Computed values

## near-interfacial Cu_i defect in a SiO2/Si3N4 stack, 0.5 Å into the amorphous SiO2 from interface 2, bonded to 2 N + 2 O at charge +2, bonded to 1 N + 1 O + 2 Si at charge -1
HSE06 results
remark: one site in one model; one charge is only metastable; its depth differs with its charge; this method missed its lab check
+2/+1 trap level above the valence band edge of amorphous Si3N4: -0.30 eV
E_C − E_t (+2/+1, a-Si3N4): 4.75 eV
+2/+1 trap level above the valence band edge of amorphous SiO2: 2.03 eV
E_C − E_t (+2/+1, a-SiO2): 5.44 eV

## barium-doped Hf0.5Zr0.5O2 in the polar Pca2_1 phase, Ba on 3.12% of cation sites with compensating V_O on 1.56% of O sites, (001) film biaxially strained by -3%, one Zr16Hf15BaO63 SQS, P reversal in 32 f.u., lowest path found, path unconstrained
HSE06 on r2SCAN+rVV10 geometries results
remark: not checked against measurements; the path passes a structure below both polar states
switching barrier E_b: 27.0 meV per formula unit

## HfO2 in Pca21, F on O's site next to La on Hf's site, charge +1, spin 1/2, on the O site with 3 Hf at a mean 2.10 Å, about C1 symmetry
DD-PBE0 on HSE06 geometries results
remark: a lower, rearranged state exists; the electron may be partly the host's own
total net spin on fluorine atoms: 0.00 electrons
total net spin on hafnium atoms: -0.02 electrons
total net spin on lanthanum atoms: 0.03 electrons
total net spin on oxygen atoms: 0.99 electrons

## holmium-doped HfO2 in the polar Pca2_1 phase, Ho on 6.25% of cation sites with compensating V_O on 1.56% of O sites, stress-free cell, one SQS of composition Hf30Ho2O63, uniform +P to -P reversal, polar ↔ spacer layers
r2SCAN+rVV10 results
remark: not checked against measurements
energy difference between the reversed and initial states at fixed dopant positions: 16.0 meV per formula unit
spontaneous polarisation along c, taken as half the switched charge: 49.6 μC/cm2

## elementary step HCOOH* → CHOH* + O* on EtCp-covered Rh(211) (1.7 EtCp nm⁻²), in-plane cell area 1.78 nm²
optB88-vdW//rev-vdW-DF2 results
remark: the same calculation in rev-vdW-DF2 missed its lab check on clean surfaces' barriers
activation energy from the adsorbed reactant: 0.84 eV
reverse activation energy relative to the separately adsorbed products: 1.17 eV

## Ga-Zn-O in the amorphous phase (Ga:Zn at. ratio 5:1), O atom (neighbours Ga at 1.89 Å (which has 4 O), Ga at 1.93 Å (4 O), Ga at 1.94 Å (4 O); 2.22 Å from the defect) at an O vacancy (charge +2; the missing O was bonded to 3 Ga; nearest metals Ga at 2.2 Å, Ga at 2.3 Å, Ga at 2.4 Å, Ga at 2.9 Å and Ga at 3.3 Å)
LAK ΔSCF on r2SCAN geometries results
remark: not checked against measurements; a learned potential made the glass; without the cell's charged background, about 0.2 eV higher per unit of positive charge
ΔE_B(O 1s) with respect to the pristine-film O average: 1.10 eV

## gas-phase ligand-exchange reaction ScBr3 + SiH2I2 → ScBr2I + SiH2BrI
PBE0-D3(BJ)//ωB97X-D3(BJ) results
remark: not checked against measurements
heat of reaction ΔH at 298 K: 3.2 kJ mol⁻¹

## dissociation step *RuH2(PF3)2 → *RuH2(PF3) + *PF3 on the (110) facet of RuAl terminated by both Al and Ru
rev-vdW-DF2 results
remark: this method missed its lab check; a bond is so stretched that an adsorbate may be little more than its pieces; a ligand is bound by another atom than usual
activation energy from the adsorbed reactant: 0.03 eV